Simulation summary

bare WC(0001), ending in W versus amorphous SiO2 with 4.1 OH per nm², initial uptake of (cyclopentadienyl)tris(dimethylamido)hafnium with no inhibitor, precursor at 10 Pa
functional: transition-state theory on optB88-vdW//r²SCAN+rVV10 (no better than guessing on published processes)
remark: r2SCAN+rVV10 missed its lab check on sticking probabilities; first steps on ideal surfaces, not a film's selectivity; one patch of a glass that a learned potential made; the slab has a lower form; this approach missed its lab check on selectivity; uptake on WC(0001) may be too high
log10 of the uptake rate ratio, WC(0001) versus SiO2, 150 °C: 0.0
log10 of the uptake rate ratio, WC(0001) versus SiO2, 250 °C: 0.0
log10 of the uptake rate ratio, WC(0001) versus SiO2, 350 °C: 0.0